Simulation summary

Ta7N9 (C2/m) / DFT (r2SCAN) / bulk modulus B$_{0}$ 310 GPa